DFT results

Calculations on a Cl atom (bonded to B) of intact adsorbed BCl3 on clean m-HfO2(-111) (at a coverage of 0.76/nm²) with PBEsol ΔSCF on r2SCAN+rVV10 geometries (remark: its lab check passed, but had no case like this) yield a Cl 2p3/2 core ionization energy (relative to the vacuum level of the surface with no adsorbate, calibrated using one experimental peak) of 204.31 eV.